DFT results

crystal  system  theory  remark  result
gaseous CuH(vtms)  name: hydrido(vinyltrimethylsilane)copper  r²SCAN-D4//ωB97X-D3(BJ)  not checked against measurements; the double hybrid and the other functionals disagree  IP_vert 8.32 eV
gaseous ZnMe(OEt)  name: ethoxo(methyl)zinc  B2GP-PLYP-D3(BJ)//ωB97X-D3(BJ)  not checked against measurements  IP_vert 9.39 eV; adiabatic ionization potential 9.00 eV
gaseous TeH(SiMe3)  name: hydrido(trimethylsilyl)tellurium  B2GP-PLYP-D3(BJ)//ωB97X-D3(BJ)  not checked against measurements  IP_vert 8.13 eV; adiabatic ionization potential 7.89 eV
gaseous CH2Cl2  name: dichloromethane  CCSD(T)//ωB97X-D3(BJ)  -  IP_vert 11.51 eV; adiabatic ionization potential 11.09 eV
gaseous WCp(CO)2  name: dicarbonyl(cyclopentadienyl)tungsten  B2GP-PLYP-D3(BJ)//ωB97X-D3(BJ)  not checked against measurements; a ground state's spin is unsure  IP_vert 7.13 eV; vertical first electron affinity 1.61 eV; EA_ad 1.82 eV; vertical photodetachment energy of the anion 1.97 eV
gaseous ZrCl(NH2)  name: amidochlorozirconium  r²SCAN-D4//ωB97X-D3(BJ)  not checked against measurements; a ground state's spin is unsure  IP_vert 6.85 eV; adiabatic ionization potential 6.53 eV; vertical first electron affinity 0.68 eV; EA_ad 0.71 eV
gaseous WSF4  name: tetrafluorosulfidotungsten  CCSD(T)//ωB97X-D3(BJ)  not checked against measurements  IP_vert 11.90 eV; adiabatic ionization potential 11.22 eV; vertical first electron affinity 1.86 eV; EA_ad 2.35 eV; vertical photodetachment energy of the anion 2.79 eV
gaseous HfCl(NMe2)2  name: chlorobis(dimethylamido)hafnium  PBE0-D3(BJ)//ωB97X-D3(BJ)  not checked against measurements  IP_vert 6.17 eV; adiabatic ionization potential 5.97 eV; vertical first electron affinity 0.29 eV; EA_ad 0.35 eV; vertical photodetachment energy of the anion 0.52 eV